First-principles data

r2SCANh predicts that In7AgY8O24 (P-1, no. 2) has a volume per atom of 12.9 Å³ per atom. r2SCAN+rVV10 gives Ge2TeSe3 (C2) a volume per atom of 28.9 Å³ per atom. r2SCAN+rVV10 gives TlBi15O8F32 (P1) a volume per atom of 13.7 Å³ per atom. r2SCAN+rVV10 predicts that zinc (Zn) (P63/mmc, no. 194) has a volume per atom of 14.2 Å³ per atom. r2SCAN gives Al4Ni3YO12 (Im-3, no. 204) a volume per atom of 8.9 Å³ per atom. r2SCAN+rVV10 gives TaCs3O4 (P213, no. 198) a volume per atom of 24.3 Å³ per atom. r2SCAN+rVV10 gives MgGa2O4 (P-3m1) a volume per atom of 10.9 Å³ per atom. r2SCAN gives PdBaSe2 (Cmcm, no. 63) a volume per atom of 28.8 Å³ per atom. r2SCAN gives AlTi2VO6 (R3) a volume per atom of 9.9 Å³ per atom. r2SCAN predicts that ZnLi2Na2TeO6 (C2/m, no. 12) has a volume per atom of 10.3 Å³ per atom. HSE06 gives SnIn2O5 (Cmcm, no. 63) a volume per atom of 14.1 Å³ per atom. r2SCAN+rVV10 predicts that Si10C10F (P-3m1) has a volume per atom of 10.4 Å³ per atom. HSE06 predicts that W2ZnSrNa8N8 (P1, no. 1) has a volume per atom of 15.4 Å³ per atom. r2SCAN predicts that Nb5BiO15 (P-1, no. 2) has a volume per atom of 12.3 Å³ per atom. r2SCAN predicts that GaMgCuSrS4 (P31, no. 144) has a volume per atom of 22.0 Å³ per atom. r2SCAN predicts that Mo8Al3N16 (R-3m, no. 166) has a volume per atom of 9.5 Å³ per atom.